First-principles data

[DFT (r2SCAN)] TiCoAl2 (Fm-3m): magnetic moment = 0.41 μ_B/atom
[B3LYP] Cr₂OSI₂ (Pmm2, orthorhombic), at 3 GPa: magnetic moment = 1.00 μ_B/atom
[DFT-PBEsol] Cr₂AlAs (P2₁, monoclinic), -1.5% biaxial strain in the (100) plane: magnetic moment = 0.19 μ_B/atom
[LDA+U] ZnCr₂O₄ (I4₁/amd, tetragonal): magnetic moment = 0.00 μ_B/atom
[DFT-PBE] Fe₂CoNi (P4/mmm, tetragonal), on the lattice of Fe2CoPd: magnetic moment = 1.90 μ_B/atom
[DFT-PBEsol] NbV₂MoS₆ (R3, rhombohedral), +0.5% biaxial strain in the (0001) plane: magnetic moment = 0.07 μ_B/atom
[RPBE] Co₃Cu (P-6m2, hexagonal): magnetic moment = 1.21 μ_B/atom
[DFT-PBEsol] Hf₂VN₃ (P2₁/m, monoclinic), spins ferromagnetic: magnetic moment = 0.16 μ_B/atom
[DFT-PBE] Fe₄CdB₄Pb (Cmmm, orthorhombic), at 16 GPa: magnetic moment = 0.40 μ_B/atom
[DFT-PBEsol] Ni₂MnGa (Fm-3m, cubic), -1.5% uniaxial strain along [111]: magnetic moment = 1.00 μ_B/atom; vs expt.: unstrained Ni2MnGa (Fm-3m): saturation moment per atom = 1.05 μB
[DFT (r2SCAN)] Sr₂HfFeO₆ (Fm-3m, cubic), +0.8% biaxial strain in the (001) plane (remark: doubtful): magnetic moment = 0.27 μ_B/atom
[DFT-PBEsol] Fe4HgPb (P-6m2), on the lattice of Ru4HgPb (remark: doubtful): magnetic moment = 1.75 μ_B/atom
[DFT (LDA)] TiVO4 (Cm): magnetic moment = 0.17 μ_B/atom
[hybrid DFT (HSE06)] Li₃CaMnN₃ (R-3, rhombohedral): magnetic moment = 0.00 μ_B/atom
[DFT (r2SCAN)] Sr₃BVO₇ (P6₃mc, hexagonal): magnetic moment = 0.00 μ_B/atom
[DFT-PBE] Nb3Co2Ga (Fd-3m): magnetic moment = 0.00 μ_B/atom